Calculated properties

At the HSE06 level, lithium hopping between interstitial positions in Sc2O3 (Ia-3) (bixbyite, +1 charge state) shows a migration barrier (in all three dimensions) of 0.54 eV.

At the RPA+ on r2SCAN's orbitals level, vacancy-assisted diffusion of substitutional lanthanum on titanium sites in TiO2 (anatase, -5 charge state) (remark: this method missed its lab check) shows a migration barrier (along [1 0 0]) of 2.15 eV.